DFT results

zinc blende CdSe (No. 216) by DD-RSH-CAM → calculated E_g (DD-RSH-CAM) 2.08 eV [lab value: band gap = 1.7 eV (zincblende, 300 K)]
Ca4Al6O13 (I-43m) by DD-RSH-CAM → calculated E_g (DD-RSH-CAM) 8.01 eV